First-principles data

Formula & Theory & Remark & Activation enthalpy at 298 K (from separated reactants, singlet path) [kJ/mol] \\
\hline
gas-phase ligand exchange between WO$_{2}$Cl$_{2}$ and SiH$_{2}$I$_{2}$ to form WO$_{2}$ClI and SiH$_{2}$ClI & CCSD(T)//ωB97X-D3(BJ) & not checked against measurements; its basis overbinds saddles with such heavy atoms, so the barrier is probably too low & 86.1 \\
gas-phase silylation reaction SiH$_{2}$I$_{2}$ + SiHCl$_{3}$ → SiH$_{2}$ISiCl$_{3}$ + HI & CCSD(T)//ωB97X-D3(BJ) & not checked against measurements; its basis overbinds saddles with such heavy atoms, so the barrier is probably too low & 238.2 \\
gas-phase protolysis Pt(CH3)3Cp + CH3OH → Pt(CH3O)(CH3)3 + CpH & r2SCAN-D4//ωB97X-D3(BJ) & the same calculation in ωB97M-V missed its lab check on activation energies; the saddle lies below the separated products & 57.3 \\
reaction of SiH$_{2}$ClNH$_{2}$ with NH$_{3}$ to form SiH$_{2}$(NH$_{2}$)$_{2}$ and HCl in the gas phase & PBE0-D3(BJ)//ωB97X-D3(BJ) & the same calculation in ωB97M-V missed its lab check on activation energies; the saddle lies below the separated products & 27.0 \\
oxidative addition Rh(CH$_{2}$CHCH$_{2}$)(CO)$_{2}$(g) + N$_{2}$H$_{4}$(g) → Rh(CH$_{2}$CHCH$_{2}$)(NH$_{2}$)$_{2}$(CO)$_{2}$(g) & ωB97M-V//ωB97X-D3(BJ) & this method missed its lab check on activation energies; spin-contaminated & 205.7 \\